Compound & Symmetry & Theory & Remark & Result & measured \\
\hline
Sb2Se & P-3m1, trigonal & r2SCAN+rVV10 & - & magnetic moment 0.00 μB per atom & - \\
K3PO4 & Pnma & r2SCAN meta-GGA & - & ρ_calc 2.63 g cm⁻³; energy relative to competing phases -186 meV per atom; E_coh per atom 4.56 eV atom⁻¹ & density 2.56 g/cm³ (298 K) \\
CuBa2F6 & Cmce, orthorhombic & r2SCAN+U+rVV10 & the magnetic order is undecided & magnetic moment 0.11 μB per atom & - \\
Ni4Cr & I4/m, tetragonal & r2SCAN meta-GGA & - & ρ_calc 8.81 g cm⁻³; energy relative to competing phases 45 meV per atom; E_coh per atom 4.37 eV atom⁻¹; density of states at the Fermi level 1.38 per eV per atom & - \\
Ag2HgSiTeS3 & Cm & HSE06 hybrid DFT & - & calculated direct band gap 1.33 eV & - \\
PdNiSi2 & Pmc2_1, orthorhombic & r2SCAN meta-GGA & - & magnetic moment 0.00 μB per atom & - \\
SnCdP2 chalcopyrite & - & r2SCAN+rVV10 & - & bulk modulus K 68 GPa & - \\
BeKPO4 & Pna2_1, orthorhombic & diffusion Monte Carlo on cohesion (with LDA's fixed nodes) & - & DMC atomization energy per atom 5.41 eV atom⁻¹ & - \\
tetragonal scheelite BiVO4 & I41/a & HSE06 hybrid DFT & - & calculated bandgap 3.29 eV & - \\
InAsO3 & Pnma, orthorhombic & r2SCAN meta-GGA & - & bulk modulus K 124 GPa & - \\
Mo2MgLa4O12 & R-3, rhombohedral & HSE06 hybrid DFT & - & highest magnetic moment on any atom 0.50 μB; J_s 0.00 T; FM stabilisation energy against the most favourable competing order -7 meV per magnetic atom & - \\
Sn2Ni9V & P4/mmm, tetragonal & r2SCAN meta-GGA & - & heat of formation -0.16 eV atom⁻¹ & - \\